First-principles data

Compound & Symmetry & Case & Theory & Remark & E$_{surf}$ [J m⁻²] \\
\hline
BaCuGa2 & Cmcm & (001) surface, 7.1 Å film & GGA-PBEsol & - & 1.0 \\
Ti5Sb3 & I4/mcm & (101) surface, 4.8 Å film & MS-B86bl & doubtful: it includes the strain energy of another functional's geometry & 1.0 \\
intermetallic CaAu$_{2}$GaAl & I$\bar{4}$m2 & (1 0 0) facet, 8.3-Å-thick slab & GGA-PBEsol & - & 1.1 \\
intermetallic TaRu$_{3}$Al$_{2}$ & P4/mmm & (1 1 0) facet, 6.5-Å-thick slab & HSE & doubtful: it includes the strain energy of another functional's geometry & 2.8 \\
molybdenum disilicide (MoSi$_{2}$) & Pnma & (0 0 1) facet, 16.7-Å-thick slab & BLYP & doubtful: it includes the strain energy of another functional's geometry & 2.1 \\
CGeSi$_{3}$ & R$\bar{3}$m & (11$\bar{2}$0) facet, 7.2-Å-thick slab & r²SCAN+SOC & doubtful: it includes the strain energy of another functional's geometry & 1.2 \\
intermetallic ScPd$_{2}$Cu & I4/mmm & (1 0 0) facet, 10.1-Å-thick slab & HSEsol & doubtful: it includes the strain energy of another functional's geometry & 1.8 \\
intermetallic Mg$_{4}$Pt$_{2}$PdAg & R$\bar{3}$m & (11$\bar{2}$0) facet, 4.5-Å-thick slab & GGA-PBEsol & - & 1.2 \\
intermetallic V$_{8}$W & I4/mmm & (1 0 0) facet, 8.9-Å-thick slab & SG4 & doubtful: it includes the strain energy of another functional's geometry & 2.9 \\
AgLaSeTe & R$\bar{3}$m & (11$\bar{2}$0) facet, 9.5-Å-thick slab & HSE & - & 0.4 \\
intermetallic Ti$_{2}$CoCu & Fm$\bar{3}$m & (1 1 0) facet, 6.3-Å-thick slab & PET-OMat-S (machine-learned potential) & - & 1.6 \\
LaAuAs & P3m1 & (11-20) surface, 6.6 Å film & PET-OMAD-S (machine-learned potential) & - & 0.8 \\
intermetallic Co$_{4}$Cu & I4/m & (1 1 0) facet, 11.7-Å-thick slab & GGA-PBEsol & - & 3.0 \\
La2Y3 & R-3m & (10-11) surface, 9.3 Å film & PET-OMAD-S (machine-learned potential) & - & 0.8 \\
VNbO$_{4}$ (vanadium niobium oxide) & I4$_{1}$/a & (0 0 1) facet, 10.1-Å-thick slab & r²SCAN & doubtful: the cells may differ in a second way, such as a distortion that only some of them made, so their differences needn't come from the stated change & 0.4 \\
Fe$_{6}$AlSi$_{5}$ (iron aluminum silicide) & Immm & (0 0 1) facet, 5.8-Å-thick slab & GGA-PBEsol & - & 2.3 \\
intermetallic Ag$_{2}$ZnIn & I4/mmm & (1 0 0) facet, 6.2-Å-thick slab & GAM & doubtful: it includes the strain energy of another functional's geometry & 0.7 \\
intermetallic MgPd$_{2}$Ag$_{6}$ & C2/m & (0 0 1) facet, 6.0-Å-thick slab & BLYP & doubtful: it includes the strain energy of another functional's geometry & 0.6 \\
intermetallic VMn$_{2}$Zn & P4/mmm & (1 1 0) facet, 8.2-Å-thick slab & GGA-PBEsol & doubtful & 2.5 \\
intermetallic MgTiAu$_{4}$ & Cmmm & (0 1 0) facet, 8.6-Å-thick slab & MS-PBEl & doubtful: it includes the strain energy of another functional's geometry & 1.7 \\
Ti3CuZn2 & P4/mmm & (110) surface, 5.9 Å film & HSE03 & doubtful: it includes the strain energy of another functional's geometry & 1.8 \\
intermetallic BaIr$_{2}$In$_{5}$ & Immm & (1 0 0) facet, 10.9-Å-thick slab & r²SCAN & - & 0.9 \\
intermetallic MoAl & Fd$\bar{3}$m & (0 0 1) facet, 7.7-Å-thick slab & r²SCAN & - & 2.5 \\
ThIrSi$_{3}$ (thorium iridium silicide) & I4mm & (1 0 0) facet, 8.5-Å-thick slab & GGA-PBEsol & - & 1.5 \\